[DFT (r2SCAN)] Ba3Ti2O7 (space group I4/mmm): mean electron effective mass = 0.72 m_e
[r2SCAN+rVV10] Na3La2PrTe6 (space group C2/m): mean electron effective mass = 0.49 m_e